Calculated properties

compound, system, theory, remark, co-adsorption energy of both molecules before reaction (negative if bound) [eV], reaction energy (from the separated reactants to the separated products) [eV], "reaction energy (from the separated reactants to the separated products, at the best site found) [eV]", "reaction energy (from the separated reactants to the adsorbed products, before desorption) [eV]", desorption energy of both gaseous products [eV]
α-cristobalite SiO2(101) with 4.9 single silanols per nm², "reaction O-GaEt2* + H2O + H2O → O-GaEt(OH)* + C2H6 + H2O (co-reactant's ligand exchange; following O-H* + GaEt3 → O-GaEt2* + C2H6; the grafted Ga is bonded to one O and one OH of the surface), 1.63 nm² cell", HSE06-D3(BJ)//r²SCAN+rVV10, not checked against measurements, -1.50, -0.67, -1.11, -1.10, 0.43